ZrS₂ (P-3m1, #164), 2D sheet, 3 layers / HSE06@PBE / computed smallest direct gap 2.783 eV
Bi₂Sb₂Se₃Te₃ (Cm, #8), 2D sheet, 2 layers / PBE+D3 (remark: doubtful) / ionization potential 5.48 eV
MgCu₄Sn (F-43m, #216), neutral vacancy on the Cu sublattice, 24-atom cell, from the pure elements / AM05 (remark: doubtful: it includes the strain energy of another functional's geometry) / formation energy 1.52 eV
TaGa₂Al, film, in (100) orientation,, about 8 Å thick / optB86b-vdW / work function 4.61 eV